Relaxed structures from a DFT study of interstitial O at the threading screw (c-type) dislocation in AlN (P63mc)

They can include metastable forms and reference structures, such as a clean host or a free molecule. Learned potentials proposed many of the starting structures, and made any amorphous part.

The defect in the dipole's cell (Al336N336O, charge -2), relaxed in r2SCAN:
673
Lattice="17.0646 -18.8737 2.4891 20.2065 18.8737 -2.4891 0 0 9.9566" pbc="T T T"
N 17.381 11.678 -1.352
N 26.646 11.678 -1.418
N 15.845 14.346 -1.371
N 20.46 11.698 -1.219
N 23.554 11.696 -1.241
N 18.915 14.414 -1.142
N 22.013 14.406 -1.073
Al 14.231 9.905 -1.032
Al 26.672 9.871 -0.869
Al 15.795 12.565 -0.86
Al 15.797 7.233 -0.821
Al 17.349 9.896 -0.775
N 20.46 17.114 -0.844
Al 25.111 7.186 -0.727
Al 20.449 9.896 -0.657
Al 23.559 9.89 -0.688
Al 25.12 12.575 -0.681
Al 18.895 7.198 -0.638
Al 22.002 7.195 -0.604
Al 18.895 12.599 -0.65
Al 22.006 12.589 -0.588
Al 17.329 15.301 -0.584
Al 17.339 4.511 -0.54
Al 23.558 4.497 -0.473
Al 20.443 4.503 -0.439
Al 20.45 15.286 -0.427
Al 18.889 1.813 -0.204
Al 21.993 1.806 -0.18
Al 28.271 1.621 -0.147
N 4.926 4.513 -0.122
Al 17.308 -0.876 0.116
Al 1.825 0.886 0.054
Al 4.91 0.884 0.072
Al 32.9 0.894 0.112
Al 36.014 0.879 0.073
N 7.985 4.621 0.091
Al 14.115 -0.92 0.211
Al 23.526 -0.879 0.17
Al 7.945 0.929 0.243
N 9.335 2.082 0.17
N 32.871 4.552 0.151
Al 26.596 -0.91 0.364
N 9.598 7.213 0.402
Al 15.767 -3.578 0.505
N 29.668 0.649 0.462
Al 6.46 3.6 0.47
N 11.154 9.895 0.545
N 11.069 -4.506 0.602
N 29.793 -4.501 0.645
Al 25.089 -3.579 0.567
Al 29.735 -1.152 0.591
N 11.157 4.512 0.59
Al 11.06 1.501 0.673
N 29.706 4.435 0.661
Al 12.665 -3.532 0.829
Al 31.38 3.546 0.816
Al 7.982 6.357 0.805
N 12.707 7.21 0.761
Al 26.615 -6.316 0.906
Al 9.449 3.779 0.88
N 28.189 7.178 0.889
N 14.259 9.901 0.87
Al 28.128 -3.681 0.971
N 31.495 -1.906 0.985
N 12.864 1.968 1.044
N 26.636 9.873 1.031
N 15.815 12.596 1.033
N 7.981 -4.491 1.052
N 14.274 4.56 1.106
N 15.812 7.215 1.08
N 17.362 9.902 1.124
Al 11.131 -6.293 1.178
N 9.564 -1.743 1.218
N 26.564 4.531 1.165
Al 11.117 6.315 1.168
N 25.062 7.206 1.168
N 20.447 9.902 1.244
N 23.536 9.904 1.212
N 18.908 12.616 1.25
N 25.096 12.595 1.221
Al 9.572 -9.003 1.317
Al 29.745 -6.274 1.25
N 4.907 -4.477 1.335
Al 29.785 6.236 1.261
N 18.893 7.188 1.262
N 21.983 7.192 1.297
Al 12.673 9.011 1.315
N 22 12.608 1.311
N 17.362 15.334 1.308
N 17.333 4.479 1.359
N 23.513 4.486 1.428
Al 8.018 -6.308 1.549
Al 9.566 -3.625 1.509
N 6.436 -1.777 1.517
N 34.409 -1.722 1.538
N 20.423 4.48 1.462
Al 28.226 8.964 1.47
Al 14.225 11.703 1.453
N 20.458 15.31 1.47
Al 31.305 -3.612 1.551
N 3.359 -1.769 1.645
N 15.753 1.752 1.596
N 24.919 1.77 1.645
Al 12.698 3.688 1.564
Al 14.232 6.354 1.58
Al 15.785 9.017 1.616
N 18.851 1.773 1.696
N 21.925 1.774 1.722
N 27.766 1.868 1.731
Al 28.104 3.661 1.716
Al 26.638 6.315 1.665
Al 25.098 8.99 1.728
Al 26.655 11.645 1.664
Al 17.338 11.7 1.724
Al 15.772 14.403 1.667
Al 17.328 6.305 1.822
Al 18.89 8.997 1.798
Al 21.995 8.996 1.84
Al 23.552 11.688 1.837
Al 6.471 -3.612 1.907
Al 15.764 3.613 1.929
Al 20.437 6.299 1.93
Al 23.543 6.299 1.889
Al 20.442 11.697 1.856
Al 18.877 14.403 1.933
N 17.292 -0.927 2.011
N 20.41 -0.923 2.016
N 1.817 0.928 1.954
N 4.913 0.931 1.977
N 35.976 0.94 1.968
N 32.756 1.027 2.012
Al 25.082 3.596 2.017
Al 21.999 14.385 2.004
Al 3.359 -3.599 2.056
N 14.087 -0.974 2.131
N 23.514 -0.931 2.079
Al 32.754 -0.896 2.124
N 7.95 0.939 2.107
Al 18.871 3.606 2.098
Al 21.977 3.603 2.126
Al 7.888 -0.888 2.216
N 26.594 -0.944 2.24
Al 10.678 -0.728 2.196
Al 29.197 0.648 2.203
Al 14.124 0.951 2.201
Al 20.437 17.078 2.231
N 18.888 -14.366 2.304
N 18.865 -3.608 2.279
N 21.978 -3.613 2.308
Al 1.8 -0.906 2.341
Al 4.897 -0.911 2.318
Al 35.949 -0.899 2.313
N 15.775 -14.356 2.376
N 15.749 -3.616 2.401
Al 17.299 0.913 2.358
Al 20.398 0.912 2.405
Al 23.456 0.91 2.429
Al 26.368 0.881 2.405
N 10.968 0.989 2.427
N 6.48 3.623 2.376
N 17.327 -11.677 2.495
N 20.435 -11.672 2.475
N 18.878 -8.983 2.518
N 17.319 -6.294 2.498
N 20.428 -6.291 2.453
N 25.089 -3.623 2.47
N 23.527 -11.641 2.602
N 15.772 -8.993 2.625
N 21.982 -8.973 2.558
N 23.541 -6.299 2.557
Al 3.361 1.785 2.65
N 14.216 -11.66 2.666
N 25.099 -8.991 2.742
N 14.208 -6.338 2.693
N 12.638 -3.682 2.734
Al 15.737 -1.766 2.743
Al 18.863 -1.779 2.69
Al 21.972 -1.784 2.723
N 29.741 -1.08 2.715
Al 34.392 1.781 2.69
N 9.555 3.697 2.739
N 31.313 3.7 2.709
N 8.027 6.33 2.705
Al 17.333 -15.29 2.833
Al 20.431 -15.291 2.833
N 26.646 -6.325 2.803
Al 6.44 1.787 2.762
N 12.643 -8.993 2.878
Al 20.427 -4.474 2.936
N 28.184 -3.692 2.852
Al 25.079 -1.788 2.868
Al 14.237 -15.29 2.967
Al 18.883 -12.592 3.014
N 11.076 -11.686 2.979
Al 17.327 -4.476 2.98
Al 23.53 -4.478 3.033
Al 9.495 1.851 3.038
Al 4.913 4.489 2.954
Al 15.783 -12.591 3.105
Al 21.975 -12.582 3.071
Al 17.338 -9.894 3.136
Al 20.43 -9.882 3.106
Al 18.883 -7.18 3.078
Al 21.977 -7.171 3.112
N 11.085 -6.305 3.079
N 11.158 6.283 3.069
Al 23.517 -9.863 3.227
N 9.534 -8.994 3.215
Al 15.793 -7.203 3.194
N 29.78 -6.286 3.155
Al 14.242 -4.54 3.182
Al 28.21 -1.853 3.229
Al 31.325 1.949 3.247
Al 7.98 4.528 3.222
Al 32.901 4.531 3.199
N 29.748 6.311 3.161
N 12.709 8.979 3.216
Al 12.686 -12.574 3.348
Al 14.235 -9.887 3.312
Al 25.073 -7.189 3.292
Al 26.607 -4.512 3.308
Al 12.728 -1.96 3.323
N 7.959 -6.333 3.45
N 9.427 -3.728 3.378
N 31.323 -3.548 3.448
N 28.193 8.987 3.37
N 14.269 11.677 3.352
Al 26.635 -9.866 3.478
Al 12.679 -7.208 3.475
N 12.668 3.526 3.462
N 14.247 6.278 3.475
Al 9.567 7.203 3.474
N 15.809 8.981 3.514
N 15.867 14.363 3.549
Al 11.121 -9.91 3.613
Al 28.19 -7.173 3.585
N 28.075 3.842 3.557
N 26.588 6.359 3.565
N 25.074 9.007 3.628
Al 11.125 9.903 3.626
N 17.377 11.677 3.619
N 26.638 11.669 3.565
Al 11.102 -4.519 3.667
Al 29.728 -4.486 3.74
Al 11.074 4.505 3.688
N 17.343 6.273 3.721
N 18.906 8.978 3.697
N 21.993 8.99 3.742
N 23.549 11.705 3.737
Al 9.567 -7.219 3.835
N 6.434 -3.578 3.817
N 10.966 -1.376 3.798
N 29.607 1.416 3.768
N 15.78 3.567 3.819
Al 29.766 4.522 3.753
N 20.438 6.278 3.83
N 23.525 6.287 3.792
N 20.459 11.696 3.758
N 18.919 14.405 3.836
N 25.066 3.585 3.928
Al 12.663 7.203 3.852
N 22.016 14.408 3.905
N 3.347 -3.571 3.956
N 32.808 -0.801 4.03
N 18.876 3.577 3.997
N 21.97 3.578 4.026
Al 28.22 7.188 3.955
Al 14.228 9.898 3.951
Al 31.08 -1.714 4.107
N 7.911 -0.869 4.063
N 14.117 0.868 4.116
Al 26.664 9.87 4.112
Al 15.799 12.581 4.101
N 20.478 17.11 4.132
Al 7.969 -4.6 4.167
Al 9.29 -2.06 4.201
N 1.803 -0.875 4.24
N 4.889 -0.876 4.218
N 35.963 -0.865 4.206
N 26.487 0.843 4.243
Al 27.921 2.053 4.179
Al 14.194 4.497 4.16
Al 15.774 7.201 4.158
Al 17.341 9.89 4.2
N 17.296 0.88 4.25
N 20.405 0.883 4.304
N 23.487 0.883 4.331
Al 12.456 1.774 4.278
Al 26.597 4.616 4.304
Al 18.882 7.194 4.338
Al 25.082 7.228 4.257
Al 20.443 9.895 4.321
Al 23.548 9.903 4.293
Al 18.895 12.592 4.327
Al 25.119 12.58 4.297
Al 4.902 -4.504 4.413
Al 17.308 4.501 4.435
Al 21.989 7.199 4.375
Al 22.004 12.593 4.39
Al 17.34 15.284 4.396
N 3.399 1.814 4.549
Al 20.427 4.503 4.538
Al 23.536 4.503 4.498
Al 20.456 15.284 4.547
N 15.801 -1.821 4.638
N 18.886 -1.808 4.589
N 21.994 -1.81 4.623
Al 34.334 -1.77 4.578
Al 15.7 1.809 4.616
N 34.495 1.853 4.579
N 17.33 -15.251 4.733
N 20.438 -15.258 4.733
Al 3.347 -1.806 4.729
Al 6.435 -1.81 4.653
N 6.531 1.811 4.663
N 20.438 -4.495 4.836
N 25.128 -1.817 4.767
Al 18.85 1.813 4.768
Al 21.958 1.815 4.813
Al 25.052 1.811 4.8
N 14.216 -15.235 4.863
N 18.887 -12.571 4.914
N 17.331 -4.503 4.879
N 23.556 -4.5 4.936
N 9.711 1.858 4.896
N 4.949 4.503 4.856
N 15.774 -12.563 5.005
N 21.992 -12.567 4.972
N 17.336 -9.889 5.035
N 20.44 -9.878 5.007
N 18.886 -7.189 4.978
N 21.994 -7.183 5.013
Al 1.833 0.888 5.03
Al 36.012 0.896 5.03
Al 17.322 -17.085 5.133
N 23.543 -9.872 5.126
N 15.792 -7.221 5.093
N 14.267 -4.612 5.078
N 28.3 -1.846 5.129
Al 17.344 -0.878 5.084
Al 20.44 -0.88 5.093
Al 4.945 0.882 5.061
N 31.615 2.14 5.064
N 8.064 4.518 5.113
N 32.93 4.646 5.095
N 12.665 -12.525 5.237
N 14.218 -9.869 5.211
N 25.104 -7.202 5.19
N 26.664 -4.528 5.198
N 12.912 -2.074 5.157
Al 14.303 -0.923 5.237
Al 23.554 -0.881 5.151
Al 8.138 0.923 5.171
Al 32.974 0.963 5.16
Al 26.72 -0.883 5.314
Al 18.881 -14.391 5.382
N 26.668 -9.884 5.377
N 12.653 -7.203 5.377
Al 18.889 -3.574 5.359
Al 21.993 -3.573 5.388
N 9.612 7.2 5.371
Al 15.779 -14.392 5.458
N 11.096 -9.882 5.513
N 28.232 -7.198 5.486
Al 20.437 -6.271 5.532
Al 15.792 -3.593 5.467
Al 6.484 3.583 5.465
N 11.157 9.889 5.524
Al 17.339 -11.693 5.573
Al 20.431 -11.683 5.553
Al 18.888 -8.981 5.596
Al 21.98 -8.969 5.639
Al 17.343 -6.283 5.573
Al 23.54 -6.271 5.637
N 11.091 -4.504 5.566
N 29.809 -4.511 5.635
Al 25.101 -3.572 5.559
Al 29.886 1.476 5.579
N 11.18 4.507 5.581
N 29.752 4.531 5.639
Al 14.242 -11.673 5.742
Al 23.517 -11.665 5.69
Al 15.8 -9 5.705
N 9.54 -7.202 5.736
Al 11.183 -1.501 5.652
N 12.704 7.197 5.748
Al 25.082 -8.979 5.821
Al 14.27 -6.349 5.785
Al 9.584 3.532 5.801
Al 8.022 6.3 5.776
N 14.261 9.887 5.848
Al 26.638 -6.287 5.88
Al 12.799 -3.773 5.864
Al 28.194 -3.56 5.901
Al 31.451 3.781 5.862
N 28.188 7.206 5.859
Al 12.681 -8.998 5.955
N 9.377 -1.964 6.014
N 28.07 1.929 6.048
N 14.263 4.491 6.042
N 26.645 9.899 6.012
N 15.859 12.534 6.002
Al 11.13 -11.683 6.06
Al 11.131 -6.308 6.143
N 7.97 -4.554 6.072
N 31.399 -1.804 6.067
N 15.807 7.193 6.053
N 17.372 9.874 6.099
N 12.68 1.743 6.212
N 26.603 4.549 6.2
Al 11.116 6.294 6.158
N 18.899 7.18 6.239
N 25.076 7.212 6.158
N 20.454 9.896 6.222
N 23.543 9.907 6.193
N 18.923 12.601 6.23
N 25.109 12.607 6.197
Al 9.576 -9.001 6.292
Al 29.743 -6.272 6.254
N 4.907 -4.47 6.313
N 17.337 4.481 6.338
Al 29.78 6.288 6.251
N 21.99 7.189 6.276
Al 12.675 9.001 6.294
N 22.012 12.606 6.29
N 17.398 15.306 6.308
N 20.437 4.477 6.44
N 23.533 4.477 6.4
Al 28.228 8.985 6.448
Al 14.238 11.692 6.421
N 20.482 15.306 6.447
Al 9.546 -3.684 6.535
Al 31.341 -3.621 6.474
N 34.45 -1.761 6.484
N 6.485 -1.748 6.55
N 15.809 1.781 6.519
Al 12.679 3.626 6.497
Al 14.228 6.31 6.533
Al 8.013 -6.346 6.551
N 3.377 -1.765 6.63
Al 28.186 3.618 6.626
Al 15.786 9 6.589
Al 26.678 11.68 6.642
N 18.884 1.776 6.669
N 21.987 1.776 6.71
N 25.119 1.763 6.69
Al 26.659 6.332 6.67
Al 25.108 9.002 6.711
Al 17.365 11.661 6.704
Al 15.858 14.292 6.687
Al 17.332 6.303 6.8
Al 18.899 8.985 6.777
Al 22.003 8.993 6.819
Al 20.456 11.69 6.836
Al 23.565 11.693 6.815
Al 6.478 -3.607 6.886
Al 30.065 -0.925 6.916
N 1.852 0.929 6.93
N 36.045 0.942 6.932
Al 15.773 3.617 6.906
Al 20.444 6.295 6.909
Al 23.553 6.296 6.866
Al 18.914 14.386 6.915
N 17.361 -17.049 7.028
Al 3.364 -3.596 7.038
N 17.339 -0.925 6.989
N 20.441 -0.92 6.993
N 23.558 -0.927 7.045
N 4.961 0.932 6.955
N 33.052 0.97 7.017
Al 25.111 3.609 7.011
Al 22.02 14.384 6.983
N 14.296 -0.938 7.103
Al 32.926 -0.866 7.111
N 8.163 0.977 7.091
Al 18.884 3.607 7.073
Al 21.997 3.604 7.111
Al 8.115 -0.946 7.16
N 26.74 -0.936 7.228
Al 11.577 0.713 7.188
N 30.186 0.791 7.181
Al 14.362 0.889 7.215
Al 20.475 17.072 7.21
N 18.898 -14.367 7.283
N 18.882 -3.606 7.259
N 21.991 -3.607 7.287
Al 1.819 -0.905 7.318
Al 4.936 -0.908 7.301
Al 35.98 -0.899 7.277
Al 17.348 0.916 7.332
Al 26.815 0.984 7.325
N 15.786 -14.352 7.358
N 20.436 -6.292 7.432
N 15.772 -3.617 7.373
N 11.271 -1.003 7.416
Al 20.442 0.915 7.382
Al 23.567 0.914 7.395
N 6.502 3.62 7.36
N 17.336 -11.675 7.473
N 20.445 -11.677 7.454
N 18.885 -8.984 7.497
N 21.992 -8.981 7.538
N 17.329 -6.296 7.474
N 23.548 -6.296 7.537
N 25.105 -3.609 7.455
N 23.551 -11.674 7.586
N 14.235 -11.629 7.642
N 15.781 -8.983 7.605
Al 3.393 1.785 7.624
N 25.102 -9.002 7.718
N 14.225 -6.322 7.686
N 12.695 -3.696 7.724
Al 18.894 -1.776 7.671
Al 22.003 -1.774 7.698
Al 6.515 1.77 7.697
Al 34.521 1.797 7.715
N 9.613 3.683 7.707
N 31.321 3.689 7.711
N 8.04 6.341 7.668
Al 17.34 -15.288 7.814
Al 20.444 -15.293 7.81
N 26.647 -6.346 7.772
N 28.182 -3.731 7.782
Al 15.81 -1.782 7.764
Al 25.133 -1.748 7.812
Al 14.237 -15.272 7.942
N 12.649 -8.977 7.856
Al 20.439 -4.473 7.914
Al 31.471 1.799 7.873
Al 4.925 4.483 7.935
Al 18.889 -12.592 7.993
N 11.09 -11.653 7.966
N 11.09 -6.278 8.045
Al 17.341 -4.48 7.955
Al 23.541 -4.469 8.013
Al 12.754 -1.852 8.03
Al 15.789 -12.582 8.08
Al 21.986 -12.592 8.053
Al 17.343 -9.891 8.115
Al 20.436 -9.885 8.085
Al 18.89 -7.181 8.056
Al 21.984 -7.174 8.09
N 11.162 6.306 8.06
Al 23.528 -9.883 8.204
N 9.539 -8.969 8.194
Al 15.803 -7.196 8.182
N 29.784 -6.29 8.15
Al 14.272 -4.522 8.21
Al 8.008 4.543 8.151
Al 32.899 4.504 8.217
N 29.729 6.258 8.155
N 12.712 8.991 8.194
Al 12.713 -12.52 8.336
Al 14.244 -9.867 8.294
Al 25.074 -7.2 8.267
Al 26.61 -4.541 8.263
Al 9.524 1.963 8.294
N 28.194 8.971 8.349
N 14.272 11.679 8.322
Al 12.684 -7.193 8.449
N 8 -6.273 8.447
N 31.493 -3.762 8.352
N 9.579 -3.526 8.433
Al 28.135 -1.982 8.358
N 12.819 3.728 8.366
N 14.287 6.334 8.434
Al 26.638 -9.878 8.453
N 28.166 3.456 8.546
Al 9.568 7.209 8.457
N 15.82 9 8.49
Al 11.125 -9.886 8.597
Al 28.194 -7.176 8.568
N 29.891 -1.58 8.561
Al 11.145 4.523 8.648
N 26.636 6.274 8.561
N 25.091 8.984 8.607
Al 11.124 9.901 8.602
Al 11.173 -4.501 8.665
Al 29.776 -4.45 8.695
Al 29.764 4.43 8.715
N 17.356 6.283 8.703
N 18.912 8.98 8.678
N 22 8.987 8.719
Al 9.584 -7.195 8.827
N 6.466 -3.562 8.778
N 11.284 1.37 8.782
N 15.81 3.58 8.816
N 20.448 6.278 8.808
N 23.537 6.276 8.764
Al 12.679 7.219 8.817
N 3.369 -3.57 8.936
N 25.072 3.567 8.901
Al 28.228 7.169 8.949
N 32.965 -0.841 8.983
N 18.896 3.578 8.973
N 21.986 3.578 9.009
Al 8.05 -4.492 9.126
Al 31.547 -2.046 9.12
N 8.126 -0.864 9.075
N 14.337 0.87 9.061
Al 9.787 -1.769 9.235
N 1.834 -0.876 9.218
N 4.947 -0.875 9.194
N 36.015 -0.87 9.178
N 17.354 0.88 9.23
Al 12.957 2.062 9.19
Al 26.687 4.461 9.237
Al 14.275 4.604 9.159
N 20.432 0.881 9.278
N 23.526 0.869 9.28
N 26.67 0.851 9.263
Al 4.934 -4.493 9.389
N 3.376 1.817 9.522
Al 6.542 -1.803 9.57
N 18.859 -1.806 9.572
N 21.974 -1.809 9.598
Al 34.433 -1.788 9.595
N 6.452 1.828 9.592
N 34.484 1.821 9.612
O 31.708 2.09 9.643
N 20.452 -15.257 9.71
N 17.343 -15.249 9.715
Al 3.387 -1.805 9.699
N 15.724 -1.806 9.665
N 25.069 -1.821 9.712
Al 15.807 1.815 9.657
Al 25.114 1.793 9.708
N 14.232 -15.232 9.849
N 20.426 -4.493 9.814
N 18.888 -12.567 9.893
N 17.306 -4.494 9.858
N 23.542 -4.503 9.913
N 12.545 -1.856 9.888
N 15.776 -12.555 9.98
N 21.996 -12.571 9.953
N 17.328 -9.878 10.015
N 20.436 -9.878 9.985
N 18.875 -7.184 9.957
N 21.986 -7.184 9.99
Al 17.364 -17.085 10.111
N 23.539 -9.876 10.101
N 15.766 -7.192 10.078
N 14.188 -4.515 10.1
Al 20.424 -0.88 10.071
N 12.667 -12.544 10.232
N 14.211 -9.868 10.192
N 25.089 -7.218 10.166
N 26.625 -4.584 10.163
N 28.017 -2.013 10.199
N 12.636 -7.198 10.348
Al 18.874 -3.573 10.336
Al 15.79 -14.379 10.432
Al 18.892 -14.388 10.361
N 26.665 -9.883 10.355
Al 21.982 -3.574 10.364
Al 20.434 -11.683 10.531
N 11.089 -9.895 10.496
N 28.222 -7.202 10.469
Al 20.43 -6.27 10.51
Al 17.338 -11.686 10.551
Al 18.883 -8.978 10.574
Al 21.977 -8.97 10.614
Al 17.331 -6.275 10.556
Al 23.532 -6.274 10.612
Al 14.24 -11.675 10.726
Al 23.522 -11.666 10.66
Al 15.788 -8.985 10.685
N 9.542 -7.199 10.724
Al 25.075 -8.987 10.798
Al 14.227 -6.297 10.758
Al 12.674 -8.995 10.934
Al 11.118 -11.707 11.039
N 17.352 -17.053 12.012
